Simulation summary

[ωB97X-D3(BJ)] gas-phase addition MoO2(acac)2 + H2 → MoH(O)(acac)2(OH), acac: acetylacetonate: reaction entropy at 298 K and 1 bar = -117.4 J/(mol K), zero-point contribution to the reaction enthalpy = 26.8 kJ/mol
[ωB97X-D3(BJ)] gas-phase oxidative addition Ru(C2H5)Cp(CO) + SiH2Cl2 → Ru(SiH2Cl)(C2H5)CpCl(CO) (remark: the bond is only partly broken in the product): reaction entropy at 298 K and 1 bar = -184.7 J/(mol K), zero-point contribution to the reaction enthalpy = 11.8 kJ/mol